DFT results

Compound  Symmetry  Functional  Computed energy gap [eV]
orthorhombic Ta2NbW3  Cmmm  HSE06  0.00